Computed values

According to PBEsol, a (11-20)-oriented TiP-type zirconium monoarsenide surface (5.7 Å film) has a surface energy of 1.6 J/m². At the PBEsol level, a (11-20)-oriented trigonal ordered MnS0.5Se0.5 surface (P3m1, trigonal) (4.0 Å film) (remark: not the ground state) shows a magnetic moment of 2.5 μB per atom. According to PBE+D3, a (11-20)-oriented CuPt-ordered In0.5Ga0.5Sb surface (6.8 Å film) has an ionization energy of 4.6 eV. At the PET-OMat-S (machine-learned potential) level, a (100)-oriented D0a NbNi3 surface (4.2 Å film) shows a surface energy of 2.2 J/m². According to PBE, a (100) slab of RuNi (about 8 Å thick ({111} on the underlying cubic axes), with Rh for the outermost Ni) has a work function of 5.3 eV. At the LDA level, a (11-20)-oriented hexagonal ScBC surface (P63/mmc, hexagonal) (7.3 Å film) shows a density of states within about 0.2 eV of the Fermi level of 0.451 states/eV per atom. At the PBE level, a (11-20)-oriented rhombohedral MgLa2TiO6 surface (R-3, rhombohedral) (5.6 Å film) shows a calculated smallest direct gap of 3.563 eV. According to LAK, a sheet of SnPtS2TeSe (remark: doubtful: it includes the strain energy of another functional's geometry) has a formation energy of -0.3 eV per atom.